First-principles data

* Ru(dmbd)(CO)3 adsorbed on Ru(0001) precovered with 1.3 dmbd per nm², 1.59 nm² cell, dmbd: 2,3-dimethylbutadiene: rev-vdW-DF2 (remark: a ligand is bound by another atom than usual) minimum Ru-Ru bond length between adsorbate and surface 2.63 Å, shortest C–Ru bond length between adsorbate and surface 2.03 Å, shortest O–Ru bond length between adsorbate and surface 2.27 Å, d_max(Ru-C) within the adsorbate 2.29 Å, d_max(C-C) within the adsorbate 1.51 Å, d(Ru–O) in the adsorbate 2.33 Å